First-principles data

crystal; space group; system; functional; result
YMo2W2Cu3O12; C2/m; -; MACE-MPA-0 (machine-learned potential); "transverse speed of sound in a polycrystal 2.748 km/s; elastic Debye temperature 407.1 K"
LaRu; P6₃/mmc; -; DFT-PBEsol; "density of states within about 0.2 eV of the Fermi level 0.548 states/eV per atom; mean Fermi velocity 5.753 10⁵ m/s; shear modulus (Hill average) 23.13 GPa; Young's modulus (Hill average) 64.07 GPa; elastic constant C11 112.5 GPa; elastic constant C12 76.96 GPa"
SrPt₂GaAl (100); I-4m2; 10.5 Å film; DFT-r2SCAN; calculated band gap 0.0 eV
Ba₃ScHf₂O₉; P-3m1; tin dopant on a hafnium site (Sn_Hf), 1 in 4; DFT-r2SCAN; "lattice constant a 5.900 Å; lattice constant c 7.234 Å; mean distance from the doped site to its 6 nearest neighbours 2.067 Å; change in volume per atom -0.561 %"
CaMgAu₂; P4/mmm; -; HISS+SOC; "density of states within about 0.2 eV of the Fermi level 0.303 states/eV per atom; mean Fermi velocity 9.852 10⁵ m/s"
Ga₃AlPAs₃; P3m1; antimony dopant on a phosphorus site (Sb_P), 1 in 4; DFT (LDA); "calculated widest gap near the Fermi level 0.519 eV; calculated gap between filled and empty levels 0.519 eV"
ZnSnSi₂O₇; C2/c; aluminum dopant on a zinc site (Al_Zn), 1 in 4; r²SCAN+rVV10; "net spin moment of the cell 1 μB; largest spin moment on one atom 0.214 μB"
Nb₃Ga₂C; P4₁32; tungsten dopant on a niobium site (W_Nb), 1 in 12; SCAN+rVV10; calculated gap between filled and empty levels 0.000 eV